Computed values

* amorphous InGaZnO4 of low density (5.53 g/cm³), O atom (bonded to 3 In; to 4 In without the defect; 3.29 Å from the defect) at an O vacancy holding two H (charge 0; as two H on metals; the missing O was bonded to 2 In and 2 Zn; nearest metals In at 2.0 Å, Zn at 2.2 Å, In at 2.3 Å, Zn at 2.5 Å and Zn at 3.5 Å): DFT (r2SCAN) (remark: such values missed their lab check; a learned potential made the glass) quadrupole coupling C_Q of ¹⁷O 4.28 MHz, field-gradient asymmetry η 0.15